Simulation summary

Sc₂MgIr₄Ga [P4/mmm, #123] | r²SCAN | real dielectric function ε_1(633 nm): -5.1 | imaginary part of the dielectric function at 633 nm: 24
Zr₈Si [I4/mmm, #139] | r²SCAN | real dielectric function ε_1(633 nm): -6.5 | imaginary part of the dielectric function at 633 nm: 20